crystal; symmetry; system; theory; remark; d_min(Si-C) at the Si core [angstrom]; largest Si–C bond distance at the Si core [angstrom]; minimum Si-Si bond length at the Si core [angstrom]; longest Si–Si bond length in the Si dislocation core [angstrom]
SiC; F-43m, cubic; Frank partial at the edge of an interstitial-type faulted loop, (111) stacking fault bounded by 1/3⟨111⟩ partials running along ⟨110⟩, minimum-energy core found, arrayed dipoles with a core-to-core spacing of 15 Å; r2SCAN; "not checked against measurements; the cell has little or no gap, so it may not be converged"; 1.80; 2.12; 2.19; 2.36